Simulation summary

Task: estimate the PBEsol result for monoclinic CsBeBrCl2 (space group Cc) (-2.4% axial strain in the [100] direction).
Answer: total energy per atom referenced to zero strain 1.004 meV/atom and uniaxial stress (tension positive) -0.446 GPa

Task: estimate the OFR2 result for AgAlO2 (space group P63/mmc) (+2.25% uniaxial strain along [1-100]).
Answer: total energy per atom referenced to zero strain 4.345 meV/atom and uniaxial stress (tension positive) 5.711 GPa

Task: estimate the r2SCAN+D3(BJ) result for hexagonal WMo3S8 (space group P-6m2) (sheared by +3.38% between the [1-100] and [0001] axes).
Answer: total energy per atom referenced to zero strain 1.032 meV/atom and shearing stress 0.520 GPa

Q: What does PBEsol give for tetragonal CuGa3As2Te2 (space group P-4m2) (+1% biaxial (110) strain at constant perpendicular cell length)?
A: The total energy per atom referenced to zero strain is 2.046 meV/atom and the ⟨σ∥⟩ (tension positive) is 1.310 GPa.

Task: estimate the GFN1-xTB (tight binding) result for trigonal Ti6O (space group P-31m) (+2% biaxial strain parallel to (11-20)).
Answer: total energy per atom referenced to zero strain 10.70 meV/atom and ⟨σ∥⟩ (tension positive) 4.446 GPa

Q: What does r2SCAN give for BeSe (space group P42/mnm) (+1% uniaxial strain along [001])?
A: The total energy per atom referenced to zero strain is 0.758 meV/atom and the uniaxial stress (tension positive) is 1.361 GPa.

Task: estimate the SevenNet-l3i5 (machine-learned potential) result for L12 TiPd3 (-2% biaxial strain parallel to (001)).
Answer: total energy per atom referenced to zero strain 8.389 meV/atom and ⟨σ∥⟩ (tension positive) -4.628 GPa

Task: estimate the MEAM (force field) result for L12 PtNi3 (space group Pm-3m) (+1% biaxial strain in the (001) plane).
Answer: total energy per atom referenced to zero strain 1.877 meV/atom and ⟨σ∥⟩ (tension positive) 2.482 GPa

Task: estimate the PBEsol result for thortveitite-type Sc2Si2O7 (-1.5% biaxial strain parallel to (100)).
Answer: total energy per atom referenced to zero strain 3.903 meV/atom and ⟨σ∥⟩ (tension positive) -3.647 GPa

Q: What does HSE06 give for rhombohedral MgHg6Se5Te2 (space group R3m) (-2.4% biaxial strain parallel to (0001))?
A: The total energy per atom referenced to zero strain is 9.160 meV/atom and the ⟨σ∥⟩ (tension positive) is -2.012 GPa.

Task: estimate the GFN1-xTB (tight binding) result for rhombohedral B4N2PAs (space group R3m) (+1.6% axial strain in the [11-20] direction).
Answer: total energy per atom referenced to zero strain 2.499 meV/atom and uniaxial stress (tension positive) 5.225 GPa

Task: estimate the PET-OMAD-S (machine-learned potential) result for L10 AuCu (space group P4/mmm) (+2% uniaxial strain along [100]).
Answer: total energy per atom referenced to zero strain 1.166 meV/atom and uniaxial stress (tension positive) 1.164 GPa

Task: estimate the PBEsol+D3(BJ) result for Ga2BAs3 (space group I-4m2) (+3% biaxial strain in the (001) plane).
Answer: total energy per atom referenced to zero strain 15.09 meV/atom and ⟨σ∥⟩ (tension positive) 4.055 GPa

Task: estimate the PBEsol result for monoclinic BeZn3Se4 (space group Pm) (+1.6% biaxial strain parallel to (010)).
Answer: total energy per atom referenced to zero strain 4.294 meV/atom and ⟨σ∥⟩ (tension positive) 2.040 GPa

Task: estimate the rVV10 result for rhombohedral SnPS3 (space group R-3) (-1% axial strain in the [11-20] direction).
Answer: total energy per atom referenced to zero strain 0.057 meV/atom and uniaxial stress (tension positive) -0.076 GPa

Q: What does r2SCAN give for trigonal MgCd2O3 (space group P-3m1) (+0.75% biaxial strain parallel to (0001))?
A: The total energy per atom referenced to zero strain is 0.942 meV/atom and the ⟨σ∥⟩ (tension positive) is 1.878 GPa.

Task: estimate the PET-OMat-S+D3(BJ) (machine-learned potential) result for zinc-blende AlP (space group F-43m) (+2.4% uniaxial strain along [111]).
Answer: total energy per atom referenced to zero strain 5.183 meV/atom and uniaxial stress (tension positive) 3.514 GPa

Task: estimate the r2SCAN result for GaS (space group Pnnm) (+1% uniaxial strain along [100]).
Answer: total energy per atom referenced to zero strain 0.106 meV/atom and uniaxial stress (tension positive) 0.155 GPa

Task: estimate the r2SCAN result for orthorhombic Al3PAsSb (space group C222) (-2% axial strain in the [010] direction).
Answer: total energy per atom referenced to zero strain 2.207 meV/atom and uniaxial stress (tension positive) -1.430 GPa

Task: estimate the BEEF-vdW result for monoclinic KHS (space group P21/m) (-1.2% biaxial strain parallel to (001)).
Answer: total energy per atom referenced to zero strain 1.028 meV/atom and ⟨σ∥⟩ (tension positive) -0.455 GPa

Task: estimate the PBEsol result for hexagonal Ga2S3 (space group P61) (+1% biaxial strain parallel to (0001)).
Answer: total energy per atom referenced to zero strain 0.872 meV/atom and ⟨σ∥⟩ (tension positive) 0.637 GPa

Q: What does r2SCAN give for monoclinic Pb2Cd2SSe3 (space group Pm) (sheared by +3.6% between the [001] and [010] axes)?
A: The total energy per atom referenced to zero strain is 2.254 meV/atom and the shearing stress is 0.787 GPa.

Q: What does PET-OMAD-S (machine-learned potential) give for trigonal Al2NP (space group P3m1) (-0.5% biaxial strain parallel to (0001))?
A: The total energy per atom referenced to zero strain is 0.460 meV/atom and the ⟨σ∥⟩ (tension positive) is -0.989 GPa.

Q: What does LDA give for hexagonal ZnTe (space group P63mc) (-1.2% biaxial strain parallel to (0001))?
A: The total energy per atom referenced to zero strain is 2.971 meV/atom and the ⟨σ∥⟩ (tension positive) is -1.485 GPa.